Calculated properties

r2SCAN+rVV10 predicts that the reaction As-As + HF → As-F + H-As of one molecule with one As-As bond in a-As2Se3 (one 2.51 Å bond taken as representative, with the attacked As bonded to 2 Se and 1 As and the leaving As bonded to 2 Se and 1 As at angles of 94° and 101° to the bond) (remark: a learned potential made the glass) has a calculated E_LUMO − E_HOMO at Γ for the starting cell without the molecule of 1.24 eV, a calculated Γ-point band gap of the supercell in the pre-reaction complex of 1.20 eV and a calculated HOMO–LUMO gap of the product cell at Γ of 1.10 eV.
PBEsol ΔSCF on r2SCAN+rVV10 geometries predicts that a C atom (in C6H16HfN2; bonded to 3 H and N; one of 2 alike) of the adsorbed product of the step O-H* + O-Hf(NEtMe)3* → (O)2Hf(NEtMe)2* + HNEtMe (earlier: Hf(NEtMe)4 binds at O-H and loses NEtMe as HNEtMe) on Si(100)-(2×1) with every dimer capped by one OH and one H, the OH groups aligned on one side of the row (coverage = 0.85/nm2) (remark: not checked against measurements; the surface is metastable, as it has a lower form; the product may have lower forms) has a C 1s binding-energy shift relative to gas-phase Hf(NEtMe)4 (C bonded to 3 H and N), averaged over 4 atoms of this kind of -0.50 eV.